First-principles data

Si on N's site in β-Si3N4 [P63/m] (charge 0, spin 1/2, on the N site with 3 Si at a mean 1.73 Å, about C3h symmetry) was studied in r²SCAN on HSE06 geometries (remark: this charge is never the stable one), where its total spin population on the N atoms equals 0.33 electrons and its total spin population on the Si atoms equals 0.67 electrons.